Computed values

Ir₂PtRh (No. 123) by DFT (PBEsol) => formation energy 0.26 eV/atom
Al₃P₂N (No. 36) by DFT (PBE) => hole mass (harmonic mean over directions) 0.594 m_e, energy of mixing from AlN and AlP in the P63mc structure 105.4 meV/atom